Relaxed structures from a DFT study of interstitial Cu at the Al core of the 30° Shockley partial in AlAs (F-43m)

They can include metastable forms and reference structures, such as a clean host or a free molecule. Learned potentials proposed many of the starting structures, and made any amorphous part.

The defect in the dipole's cell (Al288As288Cu, charge +3), relaxed in r2SCAN:
577
Lattice="21.4726 -19.6914 0.9582 20.3661 19.6914 -0.876 0 0 16.0645" pbc="T T T"
As 12.509 9.426 -0.384
Al 14.849 10.225 -0.258
Al 28.768 10.233 -0.309
As 17.213 6.144 -0.205
As 24.18 6.136 -0.168
Al 19.535 6.955 -0.171
Al 26.484 6.961 -0.225
As 19.511 9.411 -0.188
As 26.462 9.409 -0.232
Al 21.831 10.226 -0.182
As 14.876 12.695 -0.238
As 21.835 12.684 -0.15
Al 17.215 13.503 -0.159
Al 24.149 13.501 -0.179
As 21.936 2.857 -0.085
Al 17.279 3.689 -0.136
Al 24.235 3.684 -0.107
As 17.285 15.967 -0.066
As 24.173 15.958 -0.105
Al 15.234 0.417 0.04
Al 22.062 0.404 0.043
Al 19.624 16.804 -0.045
As 12.992 -0.462 0.126
Al 26.902 -2.882 0.24
Al 13.014 -2.924 0.279
As 29.339 -6.958 0.387
As 31.703 -3.618 0.401
Al 10.744 -6.308 0.463
Al 31.667 -6.116 0.482
As 10.779 -3.899 0.468
As 8.404 -7.02 0.594
Al 6.106 -2.903 0.708
Al 34.069 -2.897 0.79
As 6.152 -0.43 0.847
Al 3.916 0.443 0.952
As 34.336 -0.426 1.103
As 41.291 -0.423 1.065
Al 39.006 0.422 1.13
As 4.24 2.886 1.202
Al 6.601 3.683 1.27
Al 34.614 3.794 1.439
As 6.655 6.144 1.372
Al 32.264 0.669 1.509
As 34.598 6.223 1.498
As 32.286 3.042 1.646
Al 9 6.926 1.555
Al 11.345 10.248 1.61
As 11.439 2.818 1.663
As 13.703 6.142 1.706
Al 29.954 7.003 1.664
As 29.944 9.442 1.681
As 9.598 -0.617 1.754
Al 13.76 3.68 1.784
Al 27.682 3.717 1.831
As 20.701 6.136 1.846
As 27.657 6.161 1.779
Al 16.035 6.953 1.79
Al 23.013 6.955 1.837
As 16.02 9.416 1.762
As 22.99 9.408 1.823
Al 18.349 10.225 1.818
Al 25.301 10.225 1.784
As 18.367 12.687 1.849
As 25.299 12.677 1.812
As 18.45 2.863 1.895
As 25.405 2.862 1.907
Al 20.762 3.682 1.909
Al 20.692 13.506 1.868
Al 23.069 16.803 1.932
As 30.197 -0.411 2.043
Al 25.543 0.412 2.041
As 20.748 15.967 1.953
As 16.3 -0.414 2.103
As 23.252 -0.423 2.057
Al 11.786 0.403 2.054
Al 18.599 0.411 2.058
As 18.774 -16.809 2.197
Al 21.097 -15.978 2.162
As 21.151 -13.521 2.242
As 21.079 -3.69 2.185
Al 16.434 -2.87 2.211
Al 23.391 -2.877 2.192
Al 16.551 -12.671 2.297
Al 23.477 -12.705 2.252
As 16.536 -10.224 2.327
As 23.495 -10.243 2.282
Al 18.853 -9.413 2.282
Al 25.823 -9.434 2.327
As 18.824 -6.959 2.268
As 25.816 -6.967 2.301
Al 14.181 -6.163 2.348
Al 21.139 -6.147 2.252
As 14.138 -3.707 2.307
As 28.112 -3.684 2.285
Al 30.444 -2.88 2.346
Al 28.142 -6.158 2.373
Al 9.566 -3.017 2.394
As 30.494 -10.283 2.47
Al 11.896 -9.447 2.461
As 11.881 -7.004 2.494
As 32.839 -6.957 2.517
Al 7.242 -6.209 2.613
Al 35.184 -6.177 2.72
As 7.257 -3.76 2.666
Al 7.503 0.413 2.733
As 35.239 -3.701 2.807
Al 37.599 -2.892 2.898
As 2.85 -0.425 2.971
Al 0.567 0.422 3.027
As 37.773 -0.424 3.095
Al 35.511 0.47 3.151
As 7.821 2.822 3.263
As 35.682 2.908 3.431
Al 33.445 7.005 3.533
Al 10.19 3.587 3.606
As 10.182 6.072 3.591
As 12.513 9.411 3.64
Al 31.084 3.799 3.68
As 31.122 6.222 3.664
Al 12.51 6.932 3.695
Al 28.78 10.241 3.702
As 14.939 2.858 3.832
As 28.84 2.897 3.846
As 17.207 6.135 3.813
As 24.184 6.142 3.844
Al 19.531 6.95 3.847
Al 26.484 6.977 3.789
As 19.513 9.409 3.828
As 26.468 9.424 3.782
Al 14.847 10.226 3.76
Al 21.833 10.227 3.835
As 14.87 12.699 3.781
Al 24.165 13.509 3.837
As 21.936 2.86 3.926
Al 17.269 3.677 3.885
Al 24.232 3.691 3.904
As 21.848 12.687 3.865
Al 17.208 13.505 3.856
As 17.263 15.97 3.944
As 24.223 15.972 3.91
Al 22.072 0.408 4.043
Al 28.982 0.463 4.013
Al 19.6 16.802 3.967
As 19.784 -0.42 4.059
As 26.718 -0.425 4.068
Al 15.08 0.41 4.079
As 22.23 -16.81 4.165
Al 17.643 -15.967 4.219
Al 24.563 -15.983 4.176
As 17.603 -3.697 4.214
As 24.576 -3.696 4.22
Al 19.906 -2.874 4.182
As 12.745 -0.429 4.19
As 17.677 -13.513 4.294
As 24.629 -13.524 4.264
Al 20 -12.694 4.257
Al 26.963 -12.716 4.329
As 20.005 -10.237 4.288
As 26.993 -10.249 4.348
Al 15.379 -9.424 4.348
Al 22.327 -9.425 4.286
As 15.353 -6.975 4.34
As 22.307 -6.965 4.268
Al 17.661 -6.151 4.277
Al 24.629 -6.158 4.294
Al 12.957 -2.883 4.3
Al 26.893 -2.883 4.257
As 13.07 -10.254 4.437
As 29.336 -6.962 4.404
As 31.689 -3.624 4.413
Al 29.327 -9.445 4.454
Al 10.69 -6.148 4.487
Al 31.665 -6.126 4.496
As 10.646 -3.66 4.499
As 8.398 -7 4.608
Al 6.18 -2.901 4.72
Al 34.053 -2.897 4.81
As 6.441 -0.436 4.814
Al 4.104 0.411 4.939
As 34.299 -0.421 5.127
As 41.204 -0.424 5.076
Al 38.918 0.424 5.136
As 4.272 2.868 5.209
Al 6.62 3.672 5.269
As 6.665 6.137 5.376
Al 34.602 3.786 5.478
As 34.593 6.217 5.53
Al 9.005 6.925 5.564
Al 11.346 10.247 5.625
Al 32.249 0.673 5.661
As 11.396 2.788 5.705
As 32.271 3.047 5.686
As 13.693 6.121 5.731
Al 29.95 7.002 5.694
As 29.943 9.442 5.695
Al 13.738 3.654 5.812
Al 27.663 3.732 5.845
As 27.649 6.172 5.793
Al 16.027 6.944 5.806
As 16.017 9.409 5.777
As 22.989 9.405 5.84
Al 18.347 10.223 5.832
Al 25.301 10.219 5.803
As 25.295 12.67 5.834
As 18.457 2.862 5.909
As 25.39 2.863 5.918
Al 20.768 3.68 5.925
As 20.704 6.134 5.861
Al 23.015 6.952 5.854
As 18.368 12.686 5.859
Al 20.693 13.507 5.878
Al 23.072 16.808 5.93
Al 18.615 0.409 6.044
Al 25.497 0.412 6.037
As 20.75 15.969 5.953
As 16.322 -0.422 6.057
As 23.217 -0.428 6.068
As 30.167 -0.423 6.051
As 18.752 -16.812 6.215
Al 21.08 -15.979 6.179
As 21.068 -3.695 6.205
Al 16.436 -2.876 6.21
Al 23.376 -2.881 6.205
As 21.141 -13.522 6.259
Al 16.545 -12.675 6.319
Al 23.468 -12.702 6.27
As 23.49 -10.242 6.298
Al 18.849 -9.417 6.302
Al 25.818 -9.436 6.345
As 18.818 -6.963 6.289
As 25.81 -6.97 6.317
Al 14.185 -6.17 6.349
Al 21.133 -6.152 6.27
As 14.14 -3.715 6.285
As 28.101 -3.689 6.301
Al 11.658 0.389 6.273
As 16.532 -10.227 6.351
Al 11.895 -9.453 6.446
As 11.883 -7.011 6.441
Al 28.136 -6.163 6.388
Al 30.431 -2.888 6.363
As 30.496 -10.286 6.483
As 32.839 -6.959 6.532
Al 7.237 -6.221 6.639
Al 9.539 -3.014 6.632
Al 35.18 -6.167 6.74
As 7.235 -3.776 6.72
As 35.224 -3.689 6.833
Al 37.588 -2.888 6.916
As 2.869 -0.416 6.909
Al 0.574 0.422 6.983
Al 7.373 0.438 6.956
As 37.739 -0.422 7.127
Al 35.462 0.457 7.228
As 9.543 -0.609 7.255
As 7.784 2.858 7.301
As 35.666 2.898 7.464
Al 10.168 3.606 7.637
As 10.174 6.087 7.61
Al 33.429 7.019 7.56
Al 31.093 3.774 7.745
As 31.115 6.21 7.691
Al 12.507 6.939 7.713
As 12.512 9.42 7.659
Al 28.768 10.232 7.717
As 14.964 2.859 7.846
As 17.215 6.143 7.828
Al 26.482 6.961 7.817
As 19.513 9.411 7.844
As 26.462 9.409 7.802
Al 14.85 10.228 7.773
As 14.877 12.699 7.791
Al 28.863 0.498 7.917
As 21.935 2.855 7.948
As 28.822 2.923 7.852
Al 17.281 3.688 7.898
Al 24.233 3.683 7.929
As 24.18 6.134 7.865
Al 19.537 6.953 7.863
Al 21.832 10.225 7.851
As 21.836 12.683 7.881
Al 17.215 13.507 7.868
Al 24.15 13.499 7.853
As 17.279 15.971 7.948
As 24.174 15.957 7.926
Al 19.618 16.806 7.976
As 19.757 -0.417 8.085
As 26.643 -0.432 8.057
Al 15.237 0.417 8.074
Al 22.06 0.402 8.071
As 22.235 -16.812 8.167
Al 17.625 -15.974 8.241
Al 24.57 -15.986 8.177
As 17.587 -3.69 8.233
As 24.556 -3.703 8.232
Al 19.895 -2.872 8.201
As 12.994 -0.462 8.159
As 17.672 -13.52 8.313
As 24.631 -13.527 8.27
Al 19.994 -12.699 8.276
Al 26.968 -12.727 8.338
As 20.003 -10.243 8.305
Al 22.323 -9.43 8.304
As 22.301 -6.972 8.284
Al 24.62 -6.164 8.308
Al 17.65 -6.147 8.296
Al 13.016 -2.924 8.312
Al 26.864 -2.885 8.26
As 26.993 -10.257 8.361
Al 15.367 -9.418 8.367
As 15.337 -6.965 8.36
As 29.334 -6.967 8.418
As 31.703 -3.628 8.414
As 13.049 -10.227 8.457
Al 29.326 -9.45 8.467
Al 10.745 -6.309 8.495
Al 31.662 -6.125 8.505
As 10.78 -3.899 8.501
As 8.404 -7.021 8.622
Al 6.107 -2.903 8.739
Al 34.064 -2.841 8.846
As 6.153 -0.431 8.876
Al 3.917 0.444 8.979
As 41.269 -0.42 9.072
Al 38.976 0.42 9.125
As 34.218 -0.384 9.19
As 4.242 2.886 9.232
Al 6.602 3.684 9.302
As 6.656 6.146 9.405
Al 34.548 3.754 9.508
As 34.583 6.194 9.54
Al 9.002 6.928 9.587
Al 11.345 10.256 9.646
As 11.44 2.818 9.697
As 32.242 2.96 9.723
As 13.706 6.14 9.742
Al 29.943 7.022 9.704
As 29.939 9.458 9.712
As 9.598 -0.617 9.787
Al 13.762 3.679 9.818
As 27.655 6.154 9.818
Al 16.037 6.953 9.821
As 16.022 9.416 9.792
Al 18.351 10.228 9.849
Al 25.302 10.224 9.819
As 25.299 12.676 9.846
As 29.979 -0.425 9.9
As 18.454 2.862 9.929
As 25.401 2.86 9.945
Al 20.766 3.68 9.945
Al 27.685 3.704 9.894
As 20.703 6.135 9.879
Al 23.015 6.953 9.873
As 22.991 9.407 9.856
As 18.367 12.69 9.878
Al 20.692 13.509 9.898
As 20.745 15.97 9.977
Al 23.066 16.804 9.959
As 16.306 -0.414 10.137
As 23.238 -0.427 10.092
Al 11.787 0.403 10.087
Al 18.606 0.41 10.094
Al 25.524 0.411 10.078
As 18.766 -16.815 10.221
Al 21.089 -15.982 10.188
As 21.071 -3.695 10.218
Al 16.437 -2.87 10.244
Al 23.381 -2.881 10.227
As 21.146 -13.526 10.272
Al 16.533 -12.685 10.334
Al 23.472 -12.711 10.284
As 23.488 -10.251 10.314
Al 18.846 -9.42 10.316
As 18.819 -6.965 10.3
As 25.795 -6.983 10.331
Al 21.133 -6.152 10.285
As 14.14 -3.706 10.34
As 28.039 -3.719 10.309
Al 30.328 -2.884 10.26
Al 32.203 0.568 10.262
As 16.53 -10.235 10.361
Al 25.814 -9.445 10.358
Al 14.182 -6.163 10.382
Al 28.118 -6.181 10.396
Al 9.566 -3.017 10.427
As 30.496 -10.279 10.502
Al 11.894 -9.444 10.497
As 11.881 -7.001 10.527
As 32.845 -6.939 10.544
Al 7.242 -6.209 10.643
As 7.256 -3.759 10.697
Al 35.195 -6.165 10.751
As 35.253 -3.696 10.834
Al 7.501 0.413 10.765
Al 37.614 -2.888 10.923
As 2.846 -0.423 10.993
Al 0.561 0.424 11.04
As 37.834 -0.43 11.116
Al 35.559 0.405 11.183
As 7.821 2.823 11.296
As 35.69 2.87 11.456
Al 10.189 3.588 11.638
As 10.182 6.074 11.624
Al 33.438 7.009 11.568
Al 31.121 3.844 11.715
As 31.107 6.262 11.7
Al 12.51 6.936 11.727
As 12.514 9.418 11.673
Al 28.776 10.249 11.736
As 17.209 6.136 11.845
Al 26.489 6.97 11.828
As 26.469 9.42 11.818
Al 14.851 10.225 11.789
As 14.876 12.695 11.808
Cu 31.173 -1.097 11.893
As 14.941 2.858 11.866
As 28.88 2.873 11.883
Al 17.27 3.677 11.918
Al 24.238 3.687 11.946
As 24.186 6.139 11.881
Al 19.532 6.951 11.88
As 19.513 9.411 11.86
Al 21.834 10.23 11.867
As 21.846 12.69 11.897
Al 17.213 13.506 11.888
Al 24.164 13.512 11.869
As 24.218 15.975 11.941
Al 28.952 0.417 12.046
As 21.94 2.858 11.964
As 17.271 15.969 11.974
Al 19.606 16.803 11.997
As 19.792 -0.42 12.098
As 26.685 -0.43 12.114
Al 15.082 0.41 12.111
Al 22.083 0.406 12.09
As 22.23 -16.808 12.189
Al 17.631 -15.975 12.245
Al 24.563 -15.981 12.205
As 17.605 -3.696 12.248
Al 19.908 -2.874 12.219
As 12.747 -0.429 12.223
As 17.677 -13.519 12.324
As 24.632 -13.521 12.294
Al 19.997 -12.697 12.288
As 20.003 -10.24 12.32
Al 22.325 -9.427 12.319
As 22.303 -6.968 12.302
Al 24.624 -6.162 12.329
Al 17.662 -6.15 12.311
As 24.566 -3.701 12.257
Al 12.957 -2.882 12.333
Al 26.878 -2.88 12.303
Al 26.967 -12.71 12.361
As 26.998 -10.241 12.379
Al 15.379 -9.422 12.381
As 15.354 -6.973 12.373
As 29.336 -6.939 12.431
As 31.727 -3.508 12.445
As 13.072 -10.249 12.471
Al 29.333 -9.433 12.485
Al 10.689 -6.145 12.519
Al 31.659 -6.094 12.5
As 10.645 -3.658 12.532
As 8.396 -6.994 12.641
Al 6.177 -2.901 12.751
As 6.435 -0.435 12.845
Al 34.139 -2.84 12.854
Al 4.096 0.413 12.968
As 41.238 -0.425 13.105
Al 32.382 0.664 13.066
Al 38.961 0.426 13.159
As 4.27 2.87 13.24
As 34.52 -0.423 13.256
Al 6.619 3.674 13.301
As 6.665 6.141 13.409
Al 34.601 3.777 13.483
As 34.604 6.213 13.553
Al 9.006 6.931 13.595
Al 11.342 10.269 13.648
As 11.396 2.788 13.737
As 32.297 3.011 13.671
Al 29.943 7.022 13.723
As 29.939 9.458 13.732
Al 13.737 3.654 13.843
As 13.693 6.122 13.761
As 27.656 6.152 13.828
Al 16.027 6.944 13.838
As 16.018 9.409 13.809
Al 25.3 10.221 13.834
As 18.457 2.863 13.942
Al 27.692 3.702 13.872
As 20.704 6.136 13.894
Al 23.015 6.953 13.886
As 22.989 9.406 13.872
Al 18.348 10.224 13.864
As 18.368 12.687 13.894
As 25.293 12.672 13.866
Al 20.693 13.509 13.912
As 25.406 2.861 13.959
Al 20.768 3.681 13.959
As 20.749 15.971 13.989
Al 23.071 16.81 13.964
As 16.323 -0.421 14.09
As 23.239 -0.425 14.121
As 30.306 -0.348 14.137
Al 18.617 0.41 14.078
Al 25.526 0.411 14.102
As 18.763 -16.808 14.238
Al 21.086 -15.976 14.207
As 21.074 -3.692 14.242
Al 16.436 -2.875 14.243
Al 23.385 -2.879 14.247
As 21.148 -13.519 14.288
Al 16.55 -12.673 14.347
Al 23.473 -12.697 14.3
As 23.495 -10.237 14.329
Al 18.852 -9.414 14.334
As 18.822 -6.96 14.323
As 25.819 -6.961 14.349
Al 21.137 -6.149 14.305
As 14.14 -3.714 14.317
As 28.124 -3.67 14.329
Al 11.656 0.389 14.304
As 16.537 -10.225 14.382
Al 25.824 -9.428 14.378
Al 14.186 -6.168 14.38
Al 28.145 -6.143 14.424
Al 30.443 -2.815 14.424
As 30.497 -10.276 14.514
Al 11.895 -9.448 14.476
As 11.883 -7.007 14.473
As 32.833 -6.92 14.549
Al 7.236 -6.219 14.674
Al 9.537 -3.013 14.664
Al 35.192 -6.173 14.767
As 7.233 -3.774 14.753
As 35.265 -3.706 14.867
As 2.872 -0.415 14.946
Al 37.62 -2.888 14.958
Al 0.579 0.424 15.025
Al 7.369 0.438 14.988
As 37.859 -0.431 15.183
Al 35.617 0.469 15.247
As 9.54 -0.608 15.287
As 7.781 2.858 15.332
As 35.702 2.913 15.476
As 10.173 6.088 15.641
Al 33.439 7.025 15.573
Al 10.166 3.607 15.668
Al 31.115 3.781 15.688
As 31.125 6.214 15.703
Al 12.505 6.943 15.739
As 14.962 2.86 15.877
As 28.858 2.899 15.892
As 19.758 -0.415 16.119
As 26.724 -0.426 16.117
Al 28.979 0.467 16.066
As 22.235 -16.809 16.201
Al 24.57 -15.984 16.211
Al 19.896 -2.869 16.235
Al 17.652 -15.962 16.268
As 17.687 -13.51 16.342
As 24.633 -13.524 16.302
Al 20.006 -12.691 16.307
As 20.012 -10.235 16.337
Al 22.332 -9.422 16.336
As 22.313 -6.963 16.317
Al 24.634 -6.155 16.343
Al 17.652 -6.144 16.328
As 17.589 -3.688 16.266
As 24.584 -3.693 16.269
Al 26.97 -12.723 16.371
As 26.996 -10.252 16.394
Al 15.371 -9.414 16.396
As 15.339 -6.962 16.392
As 13.053 -10.222 16.485
Al 29.328 -9.443 16.502
